Computed values

We ran transition-state theory on ωB97M(2)//PBE0-D3(BJ) on the gas-phase reaction TiCp2Me2 + H2O → TiCpMe2(OH) + CpH (remark: not checked against measurements; the barrier from the reactants' complex may be much higher) and found that its log10(k′/s⁻¹), with k′ the pseudo-first-order rate constant at 100 Pa co-reactant and 200 °C is -10.0, its log10(k′/s⁻¹), with k′ the pseudo-first-order rate constant at 100 Pa co-reactant and 300 °C is -7.7 and its log10(k′/s⁻¹), with k′ the pseudo-first-order rate constant at 100 Pa co-reactant and 400 °C is -6.1.
When the gas-phase reaction ZrCl4 + NH3 → ZrCl3(NH2) + HCl is calculated with transition-state theory on r2SCAN-D4//PBE0-D3(BJ) (remark: not checked against measurements; the saddle lies below the separated products; the barrier from the reactants' complex may be much higher), the log10(k′/s⁻¹), with k′ the pseudo-first-order rate constant at 100 Pa co-reactant and 200 °C is -4.2, the log10(k′/s⁻¹), with k′ the pseudo-first-order rate constant at 100 Pa co-reactant and 300 °C is -2.8 and the log10(k′/s⁻¹), with k′ the pseudo-first-order rate constant at 100 Pa co-reactant and 400 °C is -1.8.
When the gas-phase reaction Ga(acac)3 + H2O → Ga(OH)(acac)2 + Hacac (acac: acetylacetonato) is calculated with transition-state theory on PBE0-D3(BJ) (remark: not checked against measurements; a lower saddle may have been missed; the barrier from the reactants' complex may be much higher), the log10(k′/s⁻¹), with k′ the pseudo-first-order rate constant at 100 Pa co-reactant and 200 °C is -6.2, the log10(k′/s⁻¹), with k′ the pseudo-first-order rate constant at 100 Pa co-reactant and 300 °C is -4.7 and the log10(k′/s⁻¹), with k′ the pseudo-first-order rate constant at 100 Pa co-reactant and 400 °C is -3.6.
When the gas-phase reaction AlMeCl2 + H2O → AlMeCl(OH) + HCl is calculated with transition-state theory on CCSD(T)//ωB97M-V (remark: not checked against measurements; the saddle lies below the separated products; the reactants first form a complex; the barrier from the reactants' complex may be much higher), the log10(k′/s⁻¹), with k′ the pseudo-first-order rate constant at 100 Pa co-reactant and 200 °C is 3.0, the log10(k′/s⁻¹), with k′ the pseudo-first-order rate constant at 100 Pa co-reactant and 300 °C is 2.9 and the log10(k′/s⁻¹), with k′ the pseudo-first-order rate constant at 100 Pa co-reactant and 400 °C is 2.9.
We ran transition-state theory on ωB97M-V//PBE0-D3(BJ) on the gas-phase reaction Pd(Me-amd)2 + H2O → Pd(OH)(Me-amd) + HMe-amd (Me-amd: N,N'-dimethylacetamidinato) (remark: not checked against measurements; the saddle lies below the separated products; the barrier from the reactants' complex may be much higher) and found that its log10(k′/s⁻¹), with k′ the pseudo-first-order rate constant at 100 Pa co-reactant and 200 °C is -4.8, its log10(k′/s⁻¹), with k′ the pseudo-first-order rate constant at 100 Pa co-reactant and 300 °C is -2.2 and its log10(k′/s⁻¹), with k′ the pseudo-first-order rate constant at 100 Pa co-reactant and 400 °C is -0.4.
When the gas-phase reaction WO2Br2 + NH3 → WO2Br(NH2) + HBr is calculated with transition-state theory on ωB97M-V//PBE0-D3(BJ) (remark: not checked against measurements; the barrier from the reactants' complex may be much higher), the log10(k′/s⁻¹), with k′ the pseudo-first-order rate constant at 100 Pa co-reactant and 200 °C is -4.9, the log10(k′/s⁻¹), with k′ the pseudo-first-order rate constant at 100 Pa co-reactant and 300 °C is -3.5 and the log10(k′/s⁻¹), with k′ the pseudo-first-order rate constant at 100 Pa co-reactant and 400 °C is -2.6.
We ran transition-state theory on CCSD(T)//PBE0-D3(BJ) on the gas-phase reaction SiH3(NsBu2) + H2O → SiH3(OH) + HNsBu2 (remark: not checked against measurements; the barrier from the reactants' complex may be much higher) and found that its log10(k′/s⁻¹), with k′ the pseudo-first-order rate constant at 100 Pa co-reactant and 200 °C is -7.1, its log10(k′/s⁻¹), with k′ the pseudo-first-order rate constant at 100 Pa co-reactant and 300 °C is -5.6 and its log10(k′/s⁻¹), with k′ the pseudo-first-order rate constant at 100 Pa co-reactant and 400 °C is -4.5.
We ran transition-state theory on CCSD(T)//PBE0-D3(BJ) on the gas-phase reaction Ti(C5Me5)(OMe)3 + H2 → TiH(OMe)3 + C5Me5H (remark: not checked against measurements) and found that its log10(k′/s⁻¹), with k′ the pseudo-first-order rate constant at 100 Pa co-reactant and 200 °C is -21.6, its log10(k′/s⁻¹), with k′ the pseudo-first-order rate constant at 100 Pa co-reactant and 300 °C is -17.3 and its log10(k′/s⁻¹), with k′ the pseudo-first-order rate constant at 100 Pa co-reactant and 400 °C is -14.3.
When the gas-phase reaction Zr(OEt)4 + HF → ZrF(OEt)3 + EtOH is calculated with transition-state theory on CCSD(T)//PBE0-D3(BJ) (remark: not checked against measurements; the saddle lies below the separated products; the reactants first form a complex; the barrier from the reactants' complex may be much higher), the log10(k′/s⁻¹), with k′ the pseudo-first-order rate constant at 100 Pa co-reactant and 200 °C is 6.8, the log10(k′/s⁻¹), with k′ the pseudo-first-order rate constant at 100 Pa co-reactant and 300 °C is 6.0 and the log10(k′/s⁻¹), with k′ the pseudo-first-order rate constant at 100 Pa co-reactant and 400 °C is 5.5.
We ran transition-state theory on CCSD(T)//PBE0-D3(BJ) on the gas-phase reaction MoO2(Me-amd)2 + NH3 → MoO2(NH2)(Me-amd) + HMe-amd (Me-amd: N,N'-dimethylacetamidinato) (remark: not checked against measurements; the saddle lies below the separated products; the barrier from the reactants' complex may be much higher) and found that its log10(k′/s⁻¹), with k′ the pseudo-first-order rate constant at 100 Pa co-reactant and 200 °C is -1.9, its log10(k′/s⁻¹), with k′ the pseudo-first-order rate constant at 100 Pa co-reactant and 300 °C is -1.3 and its log10(k′/s⁻¹), with k′ the pseudo-first-order rate constant at 100 Pa co-reactant and 400 °C is -0.9.
When the gas-phase reaction TeBr2 + NH3 → TeBr(NH2) + HBr is calculated with transition-state theory on PBE0-D3(BJ) (remark: not checked against measurements; the barrier from the reactants' complex may be much higher), the log10(k′/s⁻¹), with k′ the pseudo-first-order rate constant at 100 Pa co-reactant and 200 °C is -8.5, the log10(k′/s⁻¹), with k′ the pseudo-first-order rate constant at 100 Pa co-reactant and 300 °C is -6.5 and the log10(k′/s⁻¹), with k′ the pseudo-first-order rate constant at 100 Pa co-reactant and 400 °C is -5.2.
We ran transition-state theory on r2SCAN-D4//PBE0-D3(BJ) on the gas-phase reaction Ge(NEt2)4 + NH3 → Ge(NH2)(NEt2)3 + HNEt2 (remark: not checked against measurements; the barrier from the reactants' complex may be much higher) and found that its log10(k′/s⁻¹), with k′ the pseudo-first-order rate constant at 100 Pa co-reactant and 200 °C is -12.9, its log10(k′/s⁻¹), with k′ the pseudo-first-order rate constant at 100 Pa co-reactant and 300 °C is -10.4 and its log10(k′/s⁻¹), with k′ the pseudo-first-order rate constant at 100 Pa co-reactant and 400 °C is -8.5.
We ran transition-state theory on r2SCAN-D4//PBE0-D3(BJ) on the gas-phase reaction In(OEt)3 + H2O → In(OH)(OEt)2 + EtOH (remark: not checked against measurements; the saddle lies below the separated products; the reactants first form a complex; the barrier from the reactants' complex may be much higher) and found that its log10(k′/s⁻¹), with k′ the pseudo-first-order rate constant at 100 Pa co-reactant and 400 °C is 6.7.
We ran transition-state theory on CCSD(T)//PBE0-D3(BJ) on the gas-phase reaction IrF5 + H2 → IrHF4 + HF (remark: not checked against measurements; oxidative addition wasn't searched) and found that its log10(k′/s⁻¹), with k′ the pseudo-first-order rate constant at 100 Pa co-reactant and 200 °C is 2.7, its log10(k′/s⁻¹), with k′ the pseudo-first-order rate constant at 100 Pa co-reactant and 300 °C is 2.8 and its log10(k′/s⁻¹), with k′ the pseudo-first-order rate constant at 100 Pa co-reactant and 400 °C is 2.9.
When the gas-phase reaction AgCp + H2O → Ag(OH) + CpH is calculated with transition-state theory on r2SCAN-D4//PBE0-D3(BJ) (remark: not checked against measurements; the saddle lies below the separated products; the barrier from the reactants' complex may be much higher), the log10(k′/s⁻¹), with k′ the pseudo-first-order rate constant at 100 Pa co-reactant and 200 °C is -0.7, the log10(k′/s⁻¹), with k′ the pseudo-first-order rate constant at 100 Pa co-reactant and 300 °C is 0.7 and the log10(k′/s⁻¹), with k′ the pseudo-first-order rate constant at 100 Pa co-reactant and 400 °C is 1.6.
We ran transition-state theory on ωB97M-V on the gas-phase reaction SbBr3 + NH3 → SbBr2(NH2) + HBr (remark: not checked against measurements; the saddle lies below the separated products; the barrier from the reactants' complex may be much higher) and found that its log10(k′/s⁻¹), with k′ the pseudo-first-order rate constant at 100 Pa co-reactant and 200 °C is -3.3, its log10(k′/s⁻¹), with k′ the pseudo-first-order rate constant at 100 Pa co-reactant and 300 °C is -2.2 and its log10(k′/s⁻¹), with k′ the pseudo-first-order rate constant at 100 Pa co-reactant and 400 °C is -1.4.